Simulation summary

Na2TaNbO6 in R3, uniaxial [0001] strain of +1% by HSE06@PBE => computed minimum direct energy gap 4.597 eV
In2Ga4PAs5 in Pm, +2.4% biaxial strain in the (001) plane, other dimensions held by LAK => computed minimum direct energy gap 0.457 eV
GaBP2 in R3m by DFT-LDA => computed minimum direct energy gap 1.227 eV
WMo3Se8 in P-6m2, +3% shear strain between [0001] and [11-20] by r2SCAN+D3(BJ) => computed minimum direct energy gap 1.377 eV
Al4P3As in Amm2 by r2SCAN+rVV10 => computed minimum direct energy gap 1.720 eV
In2GaAlN4 in Pm by GW (G0W0 from PBEsol) => computed minimum direct energy gap 1.419 eV
In3AlSb4 in R3m by SCAN (remark: doubtful: the gap is so narrow that the bands may be crossed or inverted) => computed minimum direct energy gap 0.103 eV
Na3SbS4 in I-43m, +6.75% shear strain between [001] and [110] by vdW-DF-cx => computed minimum direct energy gap 1.812 eV
InGaTe2, atomically thin sheet by DFT (PBE) => computed minimum direct energy gap 1.284 eV
MoWO6 in P4/mmm, (001) biaxial strain, ε = +1% by HSE06@PBE => computed minimum direct energy gap 1.741 eV
AsSbSe3, atomically thin sheet by DFT (PBEsol) => computed minimum direct energy gap 0.958 eV
TaSbO5 in P2/m by HSE06@PBE => computed minimum direct energy gap 3.439 eV